{"compound": "clean TiN(100) surface", "system": "reaction [C4H9S]* + Ru(tmm)(CO)3 → [C4H9S]Ru(tmm)(CO)2* + CO (Ru(tmm)(CO)3 = tricarbonyl(trimethylenemethane)ruthenium) at a full inhibitor layer of butanethiol (bound by BuSH → C4H9S* + ½ H2; 5.6 per nm²), 1.78 nm² surface unit cell, gas-phase pressure of 10 Pa", "method": "transition-state theory on optB88-vdW//r2SCAN+rVV10", "remark": "not checked against measurements; from a constrained structure, not a true saddle; its electronic state is in doubt; the final products' energy is unknown; the reference layer relaxed to a lower form; with estimated vibrations", "log₁₀ of the net reaction rate per surface site (s⁻¹) at 150 °C, side reactions ignored": -58.4, "log₁₀ of the net reaction rate per surface site (s⁻¹) at 250 °C, side reactions ignored": -47.7, "log₁₀ of the net reaction rate per surface site (s⁻¹) at 350 °C, side reactions ignored": -40.4}
{"compound": "amorphous Al2O3 with 7.2 OH per nm²", "system": "reaction O-H* + MoCl5 → O-MoCl4* + HCl at a full inhibitor layer of butylphosphonic acid (bound by BuPO3H2 + OH* → PC4H10O3* + H2O; 5.4 per nm²), less one molecule per cell,, 1.11 nm² cell, gas at 10 Pa", "method": "transition-state theory on optB88-vdW//r2SCAN+rVV10", "remark": "not checked against measurements; from a constrained structure, not a true saddle; one patch of a glass that a learned potential made; the reference layer relaxed to a lower form; the slab has a lower form; the true top may be higher; with estimated vibrations", "log₁₀ of the net reaction rate per surface site (s⁻¹) at 250 °C, side reactions ignored": -14.9, "log₁₀ of the net reaction rate per surface site (s⁻¹) at 400 °C, side reactions ignored": -12.1, "log₁₀ of the net reaction rate per surface site (s⁻¹) at 550 °C, side reactions ignored": -10.3}
{"compound": "bare W(110)", "system": "reaction MoCl5 → MoCl4* + Cl* at a full inhibitor layer of methanesulfonic acid (bound by MeSO3H → CH3SO3* + ½ H2; 6.1 per nm²), less one molecule per cell,, 1.48 nm² cell, gas at 10 Pa", "method": "transition-state theory on r2SCAN+rVV10", "remark": "not checked against measurements; from a constrained structure, not a true saddle; the inhibitors move aside, over an unknown barrier; the product can fall back, so it assumes a further step that takes 1 s; with estimated vibrations", "log₁₀ of the net reaction rate per surface site (s⁻¹) at 250 °C, side reactions ignored": -8.0, "log₁₀ of the net reaction rate per surface site (s⁻¹) at 400 °C, side reactions ignored": -3.3, "log₁₀ of the net reaction rate per surface site (s⁻¹) at 550 °C, side reactions ignored": -1.8}
{"compound": "Mo (110), bare", "system": "reaction Ru(EtCp)2 → Ru(EtCp)* + EtCp* (Ru(EtCp)2 = bis(ethylcyclopentadienyl)ruthenium) at a full inhibitor layer of butanethiol (bound by BuSH → C4H9S* + ½ H2; 5.9 per nm²), 1.54 nm² surface unit cell, gas-phase pressure of 10 Pa", "method": "transition-state theory on r2SCAN+rVV10", "remark": "not checked against measurements; from a constrained structure, not a true saddle; the final products' energy is unknown; the inhibitors move aside, over an unknown barrier; with estimated vibrations", "log₁₀ of the net reaction rate per surface site (s⁻¹) at 150 °C, side reactions ignored": -91.0, "log₁₀ of the net reaction rate per surface site (s⁻¹) at 250 °C, side reactions ignored": -73.9, "log₁₀ of the net reaction rate per surface site (s⁻¹) at 350 °C, side reactions ignored": -62.2}
{"compound": "amorphous Si3N4 film surface with NH2 and NH site densities of 4.3 and 4.3 nm⁻², respectively", "system": "reaction N-H* + MoCl5 → N-MoCl4* + HCl at a full inhibitor layer of CF3COOH (bound by CF3COOH + NH2* → C2O2F3* + NH3; 3.4 per nm²), 1.16 nm² surface unit cell, gas-phase pressure of 10 Pa", "method": "transition-state theory on rev-vdW-DF2//r2SCAN+rVV10", "remark": "not checked against measurements; its edge-sharing tetrahedra may be unusually reactive; one patch of a glass that a learned potential made; the slab has a lower form; with estimated vibrations", "log₁₀ of the net reaction rate per surface site (s⁻¹) at 250 °C, side reactions ignored": -18.4, "log₁₀ of the net reaction rate per surface site (s⁻¹) at 400 °C, side reactions ignored": -14.7, "log₁₀ of the net reaction rate per surface site (s⁻¹) at 550 °C, side reactions ignored": -12.4}
{"compound": "a-Ta2O5 with an OH site density of 4.7 sites/nm²", "system": "reaction O-H* + SiMe2(NMe2)2 → O-SiMe2(NMe2)* + HNMe2 (SiMe2(NMe2)2 = bis(dimethylamino)dimethylsilane), 1.27 nm² surface unit cell, gas-phase pressure of 10 Pa", "method": "transition-state theory on HSE06-D3(BJ)//r2SCAN+rVV10", "remark": "r2SCAN+rVV10 missed its lab check on sticking probabilities; a lower path may exist; one patch of a glass that a learned potential made; the saddle may be that of another motion; the slab has a lower form; with estimated vibrations", "log₁₀ of the net reaction rate per surface site (s⁻¹) at 150 °C, side reactions ignored": 4.3, "log₁₀ of the net reaction rate per surface site (s⁻¹) at 250 °C, side reactions ignored": 4.3, "log₁₀ of the net reaction rate per surface site (s⁻¹) at 350 °C, side reactions ignored": 4.2, "log₁₀ of the net reaction rate per surface site (s⁻¹) at 450 °C, side reactions ignored": 3.8}
{"compound": "a-HfO2 with an OH site density of 6.7 sites/nm²", "system": "reaction O-[C3H9Si]* + MoO2Cl2 → O-MoOCl2(O[C3H9Si])* at a full inhibitor layer of (dimethylamino)trimethylsilane (bound by SiMe3(NMe2) + H* → SiC3H9* + C2H7N; 2.5 per nm²), 1.19 nm² surface unit cell, gas-phase pressure of 10 Pa", "method": "transition-state theory on rev-vdW-DF2//r2SCAN+rVV10", "remark": "not checked against measurements; an unconfirmed saddle; one patch of a glass that a learned potential made; the product can fall back, so it assumes a further step that takes 1 s; with estimated vibrations", "log₁₀ of the net reaction rate per surface site (s⁻¹) at 250 °C, side reactions ignored": -6.6, "log₁₀ of the net reaction rate per surface site (s⁻¹) at 400 °C, side reactions ignored": -7.9, "log₁₀ of the net reaction rate per surface site (s⁻¹) at 550 °C, side reactions ignored": -9.0}
{"compound": "Si(100)-(2×1):H with one H per dimer atom", "system": "reaction MoCl5 → MoCl5* (in which the surface's Si-Si bond parts), 1.18 nm² surface unit cell, gas-phase pressure of 10 Pa", "method": "transition-state theory on HSE06-D3(BJ)//r2SCAN+rVV10", "remark": "r2SCAN+rVV10 missed its lab check on sticking probabilities; a spin crossing wasn't calculated; a structure isn't fully relaxed; other bonds change too; the product can fall back, so it assumes a further step that takes 1 s; with estimated vibrations", "log₁₀ of the net reaction rate per surface site (s⁻¹) at 150 °C, side reactions ignored": -3.8, "log₁₀ of the net reaction rate per surface site (s⁻¹) at 250 °C, side reactions ignored": -5.7, "log₁₀ of the net reaction rate per surface site (s⁻¹) at 350 °C, side reactions ignored": -6.9, "log₁₀ of the net reaction rate per surface site (s⁻¹) at 450 °C, side reactions ignored": -7.8}
{"compound": "pristine C54-TiSi2(001)", "system": "reaction Ru(tmm)(CO)3 → Ru(tmm)(CO)2* + CO* (with further changes of bonds; Ru(tmm)(CO)3 = tricarbonyl(trimethylenemethane)ruthenium), 1.57 nm² surface unit cell, gas-phase pressure of 10 Pa", "method": "transition-state theory on rev-vdW-DF2//r2SCAN+rVV10", "remark": "this method missed its lab check on sticking probabilities; a higher saddle may lie on the way; other bonds change too; the slab has a lower form; with estimated vibrations", "log₁₀ of the net reaction rate per surface site (s⁻¹) at 150 °C, side reactions ignored": 4.2, "log₁₀ of the net reaction rate per surface site (s⁻¹) at 250 °C, side reactions ignored": 4.2, "log₁₀ of the net reaction rate per surface site (s⁻¹) at 350 °C, side reactions ignored": 4.1, "log₁₀ of the net reaction rate per surface site (s⁻¹) at 450 °C, side reactions ignored": 4.1}
{"compound": "amorphous SiO2 with 4.1 OH per nm²", "system": "reaction Mo(cht)(CO)3 → Mo(cht)(CO)2* + CO (Mo(cht)(CO)3 = tricarbonyl(cycloheptatriene)molybdenum) at a full inhibitor layer of bis(dimethylamino)dimethylsilane (bound by SiMe2(NMe2)2 + H* → SiC4H12N* + C2H7N; 2.1 per nm²), 1.45 nm² cell, gas at 10 Pa", "method": "transition-state theory on optB88-vdW//r2SCAN+rVV10", "remark": "not checked against measurements; an unconfirmed saddle; one patch of a glass that a learned potential made; other bonds change too; the slab has a lower form; with estimated vibrations", "log₁₀ of the net reaction rate per surface site (s⁻¹) at 150 °C, side reactions ignored": -16.3, "log₁₀ of the net reaction rate per surface site (s⁻¹) at 250 °C, side reactions ignored": -13.5, "log₁₀ of the net reaction rate per surface site (s⁻¹) at 350 °C, side reactions ignored": -11.5}
{"compound": "Ru (0001), bare", "system": "reaction Ru(dmbd)(CO)3 → Ru(dmbd)(CO)2* + CO* (Ru(dmbd)(CO)3 = tricarbonyl(2,3-dimethylbutadiene)ruthenium) at a full inhibitor layer of aniline (bound by aniline → C6H6N* + ½ H2; 1.9 per nm²), less one molecule per cell,, 1.57 nm² surface unit cell, gas-phase pressure of 10 Pa", "method": "transition-state theory on optB88-vdW//r2SCAN+rVV10", "remark": "not checked against measurements; an upper limit; with estimated vibrations", "log₁₀ of the net reaction rate per surface site (s⁻¹) at 150 °C, side reactions ignored": 4.2, "log₁₀ of the net reaction rate per surface site (s⁻¹) at 250 °C, side reactions ignored": 4.1, "log₁₀ of the net reaction rate per surface site (s⁻¹) at 350 °C, side reactions ignored": 4.1}
{"compound": "amorphous MoO3, OH coverage 4.1 nm⁻² (native MoOx model)", "system": "reaction O-H* + Hf(OiPr)4 → O-Hf(OiPr)3* + iPrOH (Hf(OiPr)4 = tetraisopropoxohafnium), 1.46 nm² surface unit cell, gas-phase pressure of 10 Pa", "method": "transition-state theory on optB88-vdW//r2SCAN+rVV10", "remark": "r2SCAN+rVV10 missed its lab check on sticking probabilities; an upper limit; includes a rearrangement of the surface; no saddle was found; one patch of a glass that a learned potential made; with estimated vibrations", "log₁₀ of the net reaction rate per surface site (s⁻¹) at 150 °C, side reactions ignored": 4.1, "log₁₀ of the net reaction rate per surface site (s⁻¹) at 250 °C, side reactions ignored": 4.1, "log₁₀ of the net reaction rate per surface site (s⁻¹) at 350 °C, side reactions ignored": 4.0, "log₁₀ of the net reaction rate per surface site (s⁻¹) at 450 °C, side reactions ignored": 4.0}
{"compound": "a-TiO2 with an OH site density of 4.1 sites/nm²", "system": "reaction O-H* + Ru(C6H6)(chd) → O-Ru(C6H6)(chd·H)* (Ru(C6H6)(chd) = (benzene)(1,3-cyclohexadiene)ruthenium), 1.46 nm² surface unit cell, gas-phase pressure of 10 Pa", "method": "transition-state theory on HSE06-D3(BJ)//r2SCAN+rVV10", "remark": "r2SCAN+rVV10 missed its lab check on sticking probabilities; a lower path may exist; one patch of a glass that a learned potential made; the product can fall back, so it assumes a further step that takes 1 s", "log₁₀ of the net reaction rate per surface site (s⁻¹) at 150 °C, side reactions ignored": 0.6, "log₁₀ of the net reaction rate per surface site (s⁻¹) at 250 °C, side reactions ignored": -2.0, "log₁₀ of the net reaction rate per surface site (s⁻¹) at 350 °C, side reactions ignored": -4.2, "log₁₀ of the net reaction rate per surface site (s⁻¹) at 450 °C, side reactions ignored": -5.8}
{"compound": "amorphous WO3 slab with a surface OH density of 4.1 per nm², modeling the native oxide on tungsten", "system": "reaction O-H* + Hf(NO3)4 → O-Hf(NO3)3* + HNO3, 1.46 nm² surface unit cell, gas-phase pressure of 10 Pa", "method": "transition-state theory on r2SCAN+rVV10", "remark": "this method missed its lab check on sticking probabilities; a higher saddle may lie on the way; an upper limit; no saddle was found; one patch of a glass that a learned potential made; the path is probably at a poor site", "log₁₀ of the net reaction rate per surface site (s⁻¹) at 150 °C, side reactions ignored": 4.1, "log₁₀ of the net reaction rate per surface site (s⁻¹) at 250 °C, side reactions ignored": 4.0, "log₁₀ of the net reaction rate per surface site (s⁻¹) at 350 °C, side reactions ignored": 4.0, "log₁₀ of the net reaction rate per surface site (s⁻¹) at 450 °C, side reactions ignored": 4.0}
{"compound": "hydroxylated (-111) surface of monoclinic ZrO2, with 4.5 bridging OH groups per nm²", "system": "reaction C4H12NOSi* + H2O → C4H13NOSi + OH* at a full inhibitor layer of bis(dimethylamino)dimethylsilane (bound by SiMe2(NMe2)2 + H* → SiC4H12N* + C2H7N; 2.3 per nm²), 1.33 nm² surface unit cell, gas-phase pressure of 10 Pa", "method": "transition-state theory on ωB97M-V//r2SCAN+rVV10", "remark": "r2SCAN+rVV10 missed its lab check on layers' densities and losses; a higher saddle may lie on the way", "log₁₀ of the net reaction rate per surface site (s⁻¹) at 150 °C, side reactions ignored": -7.5, "log₁₀ of the net reaction rate per surface site (s⁻¹) at 250 °C, side reactions ignored": -5.4, "log₁₀ of the net reaction rate per surface site (s⁻¹) at 350 °C, side reactions ignored": -4.4, "log₁₀ of the net reaction rate per surface site (s⁻¹) at 450 °C, side reactions ignored": -3.7}